Calculated properties

With RPBE+D3, we obtain for Al6BGaN8 [Cm, #8] (remark: doubtful: it includes the strain energy of another functional's geometry) a ΔE_mix vs. Cm GaAl3N4 and Cm BAl3N4 of 11.95 meV per atom.